Simulation summary

VPt4Pd2 (C2/m), neutral Pd-on-Pt antisite (next to 4 Pd, 6 Pt and 2 V), 28-atom cell; DFT-HSE06; N(E) within ~0.4 eV of EF: 0.683 states/eV per atom
trigonal RhZr6Sb2 (#157), neutral interstitial H, 27-atom simulation cell; mBEEF; N(E) within ~0.4 eV of EF: 0.745 states/eV per atom
cubic NbSc3O (#221), neutral Nb antisite on the Sc site, 40-atom simulation cell; DFT-PBEsol; N(E) within ~0.4 eV of EF: 0.974 states/eV per atom
trigonal WTiN2 (#156), O substituting for N (next to 1 Ti and 3 W), dopant: O, 25%; optB88-vdW; N(E) within ~0.4 eV of EF: 0.528 states/eV per atom
CSi3 (Pmmn); DFT-PBEsol; N(E) within ~0.4 eV of EF: 0.146 states/eV per atom
cubic WV (#227), neutral vanadium antisite on the W site, 32-atom simulation cell; DFT-PBEsol; N(E) within ~0.4 eV of EF: 1.009 states/eV per atom
W3Al8 (C2/m); DFT-PBEsol; N(E) within ~0.4 eV of EF: 0.212 states/eV per atom
tetragonal Pd6CrV (#123); DFT-PBEsol; N(E) within ~0.4 eV of EF: 1.026 states/eV per atom; degree of spin polarisation around EF: 54.25 %; largest single-site spin moment (m_max): 3.114 μ_B
orthorhombic Al6Fe (#63), Ga substituting for Al (site 2 of 3), substitution level 1/24; DFT-r2SCAN; N(E) within ~0.4 eV of EF: 0.312 states/eV per atom
hexagonal NbZrHf2N4 (#187), W substituting for Zr, substitution level 1/4; r2SCAN-L; N(E) within ~0.4 eV of EF: 0.360 states/eV per atom
monoclinic BiPt8 (#12); WC; N(E) within ~0.4 eV of EF: 1.061 states/eV per atom
alpha-Nb2C (#62), Cr substituting for Nb (site 2 of 2), substitution level 1/16; DFT-r2SCAN; N(E) within ~0.4 eV of EF: 0.392 states/eV per atom
tetragonal Rh5VSc2B2 (#127); DFT-r2SCAN; N(E) within ~0.4 eV of EF: 0.391 states/eV per atom; degree of spin polarisation around EF: 38.92 %; largest single-site spin moment (m_max): 1.330 μ_B
triclinic Ga19Al2Cu3Ba6 (#1), dopants on nearby sites; HSE12s (remark: doubtful); N(E) within ~0.4 eV of EF: 0.299 states/eV per atom
cubic Ru2Sm2O7 (#227); rMS-RPBEl; N(E) within ~0.4 eV of EF: 0.995 states/eV per atom; degree of spin polarisation around EF: 25.63 %; largest single-site spin moment (m_max): 5.055 μ_B
D0c AlPt3, vanadium substituting for Al, substitution level 1/8; HISS; N(E) within ~0.4 eV of EF: 0.388 states/eV per atom
Au2Ag7Sn3 (Amm2), Hg substituting for Au, 1 in 6; DFT-r2SCAN (remark: doubtful); N(E) within ~0.4 eV of EF: 0.306 states/eV per atom
orthorhombic Ta2SrNaO6 (#65), neutral Ta vacancy, 30-atom simulation cell; DFT-r2SCAN; N(E) within ~0.4 eV of EF: 0.603 states/eV per atom
rhombohedral GaIr3La2 (#166), Ni substituting for Ir, substitution level 1/12; DFT-r2SCAN; N(E) within ~0.4 eV of EF: 0.524 states/eV per atom
gamma AlTi, Rh substituting for Ti, dopant: Rh, 6.25%; DFT-r2SCAN; N(E) within ~0.4 eV of EF: 0.802 states/eV per atom
orthorhombic Al2Pd8Hf (#71); MS-B86bl; N(E) within ~0.4 eV of EF: 0.356 states/eV per atom
Cu3SbS4 (Pmn21), Sn substituting for Cu (site 2 of 2), 1 in 12; SOGGA; N(E) within ~0.4 eV of EF: 0.414 states/eV per atom
hexagonal AgEuP (#194), neutral Eu vacancy, 24-atom simulation cell; DFT-HSE06 (remark: doubtful); N(E) within ~0.4 eV of EF: 0.552 states/eV per atom
Fe2PtPd (P2/m), Mo substituting for Fe (site 1 of 3), 1 in 16; DFT-PBEsol (remark: doubtful); N(E) within ~0.4 eV of EF: 0.772 states/eV per atom; degree of spin polarisation around EF: -37.49 %; net μ_spin per cell: 46.9 μ_B; largest single-site spin moment (m_max): 2.978 μ_B
cubic In2Cu (#225); MS-PBEl; N(E) within ~0.4 eV of EF: 0.321 states/eV per atom
tetragonal AlIn2Mg9 (#123); DFT (LDA); N(E) within ~0.4 eV of EF: 0.405 states/eV per atom
VGa2Al8 (P-1), Zn substituting for Ga, 1 in 6; DFT-r2SCAN; N(E) within ~0.4 eV of EF: 0.396 states/eV per atom
tetragonal Co3Se4 (#141); r2SCAN+SOC; N(E) within ~0.4 eV of EF: 0.716 states/eV per atom
cubic InRuNb6 (#200), Ir substituting for Ru, substitution level 1/4; DFT-r2SCAN; N(E) within ~0.4 eV of EF: 0.761 states/eV per atom
rhombohedral Ag3Ca4Ge (#166), neutral Ag vacancy (next to 6 Ag and 8 Ca), 32-atom simulation cell; DFT-HSE06; N(E) within ~0.4 eV of EF: 0.357 states/eV per atom
B2 MnNi, W substituting for Mn, dopant: W, 6.25%; DFT-PBEsol; N(E) within ~0.4 eV of EF: 0.961 states/eV per atom; degree of spin polarisation around EF: -29.34 %; net μ_spin per cell: 61.14 μ_B; largest single-site spin moment (m_max): 3.392 μ_B
CrB-type WB, Al substituting for B, substitution level 1/14; SOGGA; N(E) within ~0.4 eV of EF: 0.378 states/eV per atom